With r²SCAN, we obtain for orthorhombic Cu2TiSn (Pmmn) a formation enthalpy of -0.1 eV/atom.
With r2SCAN+U, we obtain for K2Ni(CO3)2 (R-3m) a formation enthalpy of -1.7 eV/atom.
With r2SCAN+rVV10, we obtain for monoclinic K3Pm2DySe6 (C2/m) a formation enthalpy of -2.0 eV/atom.
Calculations on hexagonal Zr6CoGe2 (P-62m) with r²SCAN yield a formation enthalpy of -0.6 eV/atom.
With r²SCAN, we obtain for RhAuAl2 (P4/mmm) a formation enthalpy of -0.7 eV/atom.
Calculations on Sr2P3 (P21/c) with r2SCAN+rVV10 yield a formation enthalpy of -1.1 eV/atom.
Calculations on TlCu2AsCl6 (R-3) with r2SCAN+rVV10 yield a formation enthalpy of -0.8 eV/atom.
Calculations on monoclinic Ca2La (C2/m) with r²SCAN yield a formation enthalpy of 0.0 eV/atom.